First-principles data

Formula	Space group	Case	Functional	Remark	Result
Ag₃RbBr₆	P1, #1	neutral Br vacancy (site 1 of 6), 30-atom cell	PBEsol	doubtful: the moment doesn't fit the electron count, so bands are partly filled on this k-mesh	net μ_spin per cell 0.825 μ_B; highest spin moment of any atom 0.158 μ_B
Al₃Co₃Si	R3̄m, #166	Bi replacing Si, 1 in 4	PBEsol	doubtful	net μ_spin per cell 2.51 μ_B
SO₃	P2₁/c, #14	Br replacing O (site 1 of 3), 1 in 24	r2SCAN	-	net μ_spin per cell 1 μ_B; highest spin moment of any atom 0.176 μ_B
ordered CsSrAs₀.₅Sb₀.₅	P4mm, #99	neutral Cs vacancy (9-fold site), 24-atom cell	LDA	doubtful	net μ_spin per cell 0.407 μ_B; highest spin moment of any atom 0.056 μ_B
chalcopyrite AlAgS₂	I4̄2d, #122	Fe replacing Al, 25% Fe	r2SCAN+rVV10	-	net μ_spin per cell 5 μ_B; highest spin moment of any atom 3.679 μ_B
SrRuOsO6	P312	S substituting for O, 16.7% S	r2SCANh	-	net μ_spin per cell 0.000 μ_B
LaCrP2O8	P-3	Sn substituting for P, 1 in 6	TASK	-	net μ_spin per cell 7.999 μ_B; highest spin moment of any atom 2.790 μ_B
rock-salt AlN	-	Cl replacing N, 12.5% Cl	MVS	doubtful	net μ_spin per cell 0.443 μ_B; highest spin moment of any atom 0.026 μ_B
InSc₂F₇	Cmmm, #65	Zr replacing Sc, 1 in 8	r2SCAN+rVV10	-	net μ_spin per cell 0.999 μ_B; highest spin moment of any atom 0.395 μ_B
chalcopyrite CuGaS2	I-42d	Hf substituting for Cu, 1 in 8	SCAN	doubtful: the moment doesn't fit the electron count, so bands are partly filled on this k-mesh	net μ_spin per cell 1.657 μ_B; highest spin moment of any atom 0.659 μ_B
CuSr₂O₂At	R3̄m, #166	Ni replacing Cu, 1 in 4	PBEsol	-	net μ_spin per cell 1 μ_B; highest spin moment of any atom 0.790 μ_B
Cd₄Mg₃S₆Se	Cm, #8	Bi replacing S (site 2 of 6), 1 in 12	r2SCAN	-	net μ_spin per cell 1 μ_B; highest spin moment of any atom 0.338 μ_B